Calculations on the etch step *PH2 + *PH → *P + PH3(g) (PH3 forming from PH2 and a neighbouring PH; once the site has reacted with 3 HBr) on clean InP(110) surface (simulation cell with a 1.47 nm² cross-section parallel to the surface) with RPBE//r²SCAN+rVV10 (remark: not checked against measurements; a better way to the gas may need less; other bonds change too; the reference surface relaxed to a lower form) yield an E_des(product) of 0.47 eV.